Task: estimate the PBE-D3(BJ) result for SiO2 (ATO, 330 K, 4 bar).
Answer: framework energy above the quartz analogue 8.5 kJ/mol per T

Task: estimate the PBE-D3(BJ) result for AlPO4 (framework type CAN) at T = 350 K and p = 2.5 bar.
Answer: framework energy above the quartz analogue 10.4 kJ/mol per T